| crystal | system | functional | remark | result |
|---|---|---|---|---|
| reaction Ni(Me-amd)2* + H* → Ni(Me-amd)* + HMe-amd* on Al/Ni-terminated NiAl(110) precovered with 11.0 H per nm² | 1.64 nm² cell, HMe-amd: N,N'-dimethylacetamidine, Me-amd: N,N'-dimethylacetamidinate | r²SCAN+rVV10//rev-vdW-DF2 | the same calculation in rev-vdW-DF2 missed its lab check on clean surfaces' barriers; the barrier may be far too high, as the path may not begin at the reactant's lowest pose; the surface itself rearranges; the layer rearranges into a higher form than its reference, and a lower one may exist; the path's real top is probably higher; the barrier may be too low, as DFT didn't follow the whole path; a lower path may have been missed; only an estimate, as no saddle converged | activation barrier from the separately adsorbed reactants 2.80 eV |
| CH₃CHCHN(CH₃)CH₃ on the Al/Cu-terminated (101) facet of the θ phase of CuAl₂ | - | RPBE//rev-vdW-DF2 | the same calculation in rev-vdW-DF2 missed its lab check | adsorption energy (negative if bound) 0.08 eV; formation energy (against CH4(g), NH3(g) and H2(g)) 5.86 eV |
| clean Ir(111) single-crystal surface | ordered monolayer of the sulfonic acid C6H6O3S (R-SO3H → RSO3* + ½ H2, R = phenyl), coverage 3.93 molecules nm⁻², 2 per surface cell | rev-vdW-DF2 | this kind of calculation missed its lab check | monolayer thickness (from the uncoated surface's top atom to the molecules', not counting H) 7.2 Å |
| amorphous indium gallium oxide with an atomic In:Ga ratio of 1:2 | O atom (bonded to 2 In and 1 Ga; 3.94 Å from the defect) at an O vacancy holding two H (charge 0; as two H on metals; the missing O was bonded to 3 Ga; nearest metals Ga at 1.9 Å, Ga at 2.3 Å, Ga at 2.4 Å, Ga at 2.9 Å and Ga at 3.0 Å) | r2SCAN | not checked against measurements; a learned potential made the glass; with the core hole its sign may differ | initial-state O 1s binding-energy shift (relative to its element's mean in the defect-free film) -0.41 eV; initial-state O 1s binding-energy shift (relative to the same atom without the defect) -0.09 eV |
| 4H-silicon carbide | complex formed by substitutional vanadium on the Si site and substitutional As on the Si site, 4H polytype, charge +1, spin 1/2, on the hexagonal site of Si and the quasi-cubic site of Si, about Cs symmetry, nucleus: Si with 4 C at 1.87 to 1.90 Å, 3.04 Å from the atom with the most spin | HSE06 | the isotropic part lacks core polarization | principal ²⁹Si hyperfine value (smallest in size) -36.5 MHz; principal ²⁹Si hyperfine value (middle in size) -37.0 MHz; principal ²⁹Si hyperfine value (largest in size) -44.3 MHz |
| B on Si's site with added H near the interface of pseudomorphic Si0.75Ge0.25 on Si(001) | at a depth of 0.7 Å in the Si₀.₇₅Ge₀.₂₅ from interface 1 | r2SCAN | one site in one model; one charge is only metastable; the passivant doesn't stay bonded at the defect; the same calculation in HSE06 missed its lab check | transition level above valence band of Si0.75Ge0.25 (0/-1) 1.46 eV; transition level above valence band of Si0.75Ge0.25 (0/-2) 0.87 eV |
| polar orthorhombic HfO₂ (space group 29) with cation-site Gd at 6.25% and compensating O vacancies on 1.56% of the O sublattice | (111) thin film, +2% epitaxial strain, one Hf₃₀Gd₂O₆₃ SQS supercell, lowest unconstrained path found for ferroelectric switching of 32 f.u. | r²SCAN+rVV10 | not checked against measurements | switching barrier 32.5 meV per formula unit |
| Ti_6/β-Si₃N₄(101̄0), NH₂ density 4.5 nm⁻², NH density 4.5 nm⁻² | lowest-energy isomer identified, without surface reaction | r²SCAN+rVV10 | this method missed its lab check; may include a change of the surface itself; rests on an intact structure that is metastable against reacting with the surface | binding energy per atom against isolated adatoms (positive if bound) 1.51 eV; energy to detach one atom as an isolated adatom 2.07 eV; energy per atom relative to the bulk metal 1.89 eV; binding energy per atom against free atoms (positive if bound) 2.99 eV; energy to split into adsorbed clusters of 4 and 2 atoms 2.79 eV; energy to split into adsorbed clusters of 3 and 3 atoms 2.27 eV |